Computed values

Crystal	Space group	Method	Result
Cs2ZnTiSe4	Fddd	r2SCAN+rVV10	n-type DOS effective mass 2.5 m0; effective density of states in the conduction band at room temperature 1e+20 cm⁻³; splitting between the lowest and second-lowest conduction bands 0.00 eV; hole eff. mass 1.7 m0; m*_DOS,h 2.9 m0; effective density of states at the valence band edge at room temperature 1.2e+20 cm⁻³
Hf1 Mn1	Fd-3m, cubic	r2SCAN	theoretical band-gap energy 0.00 eV
Ga1 Ni4 Rh4	I4/mmm, tetragonal	r2SCAN	d ln M/d ln V 6.22; bulk modulus 208 GPa
Fe6 P4 Zn1	Amm2, orthorhombic	r2SCAN	minimum Fe–P interatomic distance 2.18 Å; minimum Zn–P interatomic distance 2.63 Å